DFT results

formula, space group, case, functional, result
Na₂Cr₆O₁₃, "C2/m, no. 12", -, PBE+U, atomic volume 12 Å^3/atom
LiBiHf₂O₆, "C2/m, no. 12", +0.8% isotropic strain within the (001) plane, DFT (PBE), maximum first-shell bond length around hafnium 2.103 Å; out-of-plane strain ε⊥ for the (001) orientation -0.779 %